Computed values

According to DFT (r2SCAN), CoTe6Ti3 (space group R-3, #148) has a states at Fermi level with spin-orbit coupling of 0.51 per eV per atom. According to DFT (r2SCAN), Cu3Cr8SnS16 (space group R3m) has a states at Fermi level with spin-orbit coupling of 0.25 per eV per atom. At the r2SCAN+rVV10 level, Ba12Pt5As (space group C2/m) shows a states at Fermi level with spin-orbit coupling of 0.69 per eV per atom. At the DFT (r2SCAN) level, Nb4TaW3 (space group Pmna, #53) shows a states at Fermi level with spin-orbit coupling of 0.91 per eV per atom and a cohesive energy with spin-orbit coupling of 6.99 eV/atom. At the DFT (r2SCAN) level, Au6SnZn (space group C2/m, #12) shows a states at Fermi level with spin-orbit coupling of 0.38 per eV per atom. At the DFT (r2SCAN) level, CrMnSb2 (space group P-3m1, #164) shows a states at Fermi level with spin-orbit coupling of 0.36 per eV per atom. At the r2SCAN+rVV10 level, La3Sb5Ti (space group P6_3/mcm, #193) shows a states at Fermi level with spin-orbit coupling of 0.30 per eV per atom. According to r2SCAN+rVV10, Ba3P4Ta (space group Pnma, #62) has a states at Fermi level with spin-orbit coupling of 0.11 per eV per atom. According to DFT (r2SCAN), SnTaV2 (space group P4/mmm, #123) has a states at Fermi level with spin-orbit coupling of 0.52 per eV per atom. At the DFT (r2SCAN) level, ErRe2 (space group P63/mmc) shows a states at Fermi level with spin-orbit coupling of 0.70 per eV per atom. At the DFT (r2SCAN) level, Ta4VSi3 (space group I4/mcm) shows a states at Fermi level with spin-orbit coupling of 0.40 per eV per atom and a cohesive energy with spin-orbit coupling of 6.73 eV/atom. At the DFT (r2SCAN) level, HfNTa (space group C2/m, #12) shows a states at Fermi level with spin-orbit coupling of 0.18 per eV per atom and a cohesive energy with spin-orbit coupling of 7.32 eV/atom. At the r2SCAN+rVV10 level, BiIn3 (space group P4/mmm, #123) shows a states at Fermi level with spin-orbit coupling of 0.55 per eV per atom. According to DFT (r2SCAN), Ca3Ir2Zn (space group R-3c) has a states at Fermi level with spin-orbit coupling of 0.40 per eV per atom and a cohesive energy with spin-orbit coupling of 3.76 eV/atom. At the DFT (r2SCAN) level, InPt8Sr3 (space group R3m, #160) shows a states at Fermi level with spin-orbit coupling of 0.39 per eV per atom. At the DFT (r2SCAN) level, Pt8SiTi2 (space group Immm, #71) shows a states at Fermi level with spin-orbit coupling of 0.24 per eV per atom and a cohesive energy with spin-orbit coupling of 5.79 eV/atom. According to DFT (r2SCAN), ReTc (space group P-6m2, #187) has a states at Fermi level with spin-orbit coupling of 0.78 per eV per atom. At the DFT (r2SCAN) level, Ag8Sb (space group I4/mmm, #139) shows a states at Fermi level with spin-orbit coupling of 0.27 per eV per atom. At the DFT (r2SCAN) level, Ce3Tl5 (space group Cmcm, #63) shows a states at Fermi level with spin-orbit coupling of 0.72 per eV per atom. According to DFT (r2SCAN), HfIr6Sc (space group P4/mmm, #123) has a states at Fermi level with spin-orbit coupling of 0.93 per eV per atom and a cohesive energy with spin-orbit coupling of 6.79 eV/atom. At the DFT (r2SCAN) level, Au2Y (space group I4/mmm, #139) shows a states at Fermi level with spin-orbit coupling of 0.35 per eV per atom. At the DFT (r2SCAN) level, CuIr3La2Sb4 (space group P-4m2, #115) shows a states at Fermi level with spin-orbit coupling of 0.45 per eV per atom. According to DFT (r2SCAN), Au4GeMg5 (space group P4/mmm, #123) has a states at Fermi level with spin-orbit coupling of 0.26 per eV per atom. At the DFT (r2SCAN) level, Ag3MgSn (space group Cmcm, #63) shows a states at Fermi level with spin-orbit coupling of 0.27 per eV per atom.